First-principles data

Q: What does r2SCAN+U give for FeInGaO4 [Imma, no. 74]?
A: The energy of formation is -1.9 eV/atom.

Task: estimate the r²SCAN result for Li4SmEr3Se8 [R-3m, no. 166].
Answer: energy of formation -2.0 eV/atom

Task: estimate the r2SCAN+rVV10 result for K3Sr3AlP4 [P63mc, no. 186].
Answer: energy of formation -1.0 eV/atom

Task: estimate the r2SCAN+rVV10 result for BiAuS2 [P2/c, no. 13].
Answer: energy of formation -0.2 eV/atom

Q: What does r²SCAN give for Y2CmN3 [P-3m1, no. 164]?
A: The energy of formation is -1.8 eV/atom.

Task: estimate the r2SCAN+rVV10 result for Ba7PSe5 [Cmcm, no. 63].
Answer: energy of formation -2.0 eV/atom

Q: What does r²SCAN give for HfTa2Nb2 [R-3m, no. 166]?
A: The energy of formation is 0.0 eV/atom.

Q: What does r²SCAN give for MnNi3Cu4 [C2/m, no. 12]?
A: The energy of formation is 0.0 eV/atom.